Computed values

Formula & Space group & Case & Method & Remark & Result \\
\hline
HfZrCl8 & P2 & 1 + 1 superlattice & r2SCAN+D3(BJ) & - & calculated band gap 4.0 eV \\
NbTaZr2C2N2 & Pc & (2+2) SL & r²SCAN & doubtful: it includes the strain energy of another functional's geometry & formation energy -1.3 eV per atom \\
YIrAl & Imma & - & SevenNet-0 (machine-learned potential) & - & volume 19 Å³ per atom \\
Sr2ZrTiO6 & P4/mmm & 1 + 1 superlattice & GGA-PBEsol & doubtful & hole mass (harmonic mean over directions) 1.342 m_e \\
AuPt & Cmmm & (3+3) SL & SCAN & - & density of states within about 0.4 eV of the Fermi level 0.681 states/eV per atom \\
Mg6SSe5 & Cm & - & GGA-PBEsol & - & calculated band gap 2.6 eV \\
PtSnSe2S2 & Cm & (3+3) SL & rev-vdW-DF2 & - & volume 22 Å³ per atom \\
AlScBi2O6 & R3m & (1+1) SL & HSE06 & - & calculated band gap 3.9 eV \\
Mn3Fe3Ge2 & P-6m2 & - & MACE-MPA-0 (machine-learned potential) & - & volume 12 Å³ per atom \\
TiSi2C3 & P63mc & - & PET-OMAD-S+D3(BJ) (machine-learned potential) & - & volume 11 Å³ per atom \\
Nb2ScLaO8 & Cm & - & SevenNet-l3i5 (machine-learned potential) & - & formation energy -3.0 eV per atom \\
Pb2K2PSb & P3m1 & - & HSE06@PBE & - & calculated band gap 0.5 eV \\
ZrSSe & - & two-dimensional structure, bilayer, 180° twist, S on top of Se & PBE+D3(BJ) & - & binding energy of the two layers 0.276 J/m² \\
Ni2SSe & P-6m2 & - & MACE-MPA-0 (machine-learned potential) & - & volume 14 Å³ per atom \\
WMoTa2N4 & P-6m2 & (1+1) SL & r²SCAN & - & volume 11 Å³ per atom \\
VTe2 & - & two-dimensional structure & rev-vdW-DF2 & - & lattice constant a 3.574 Å; mean distance to the nearest neighbour 2.707 Å; height between the outermost atoms 3.505 Å \\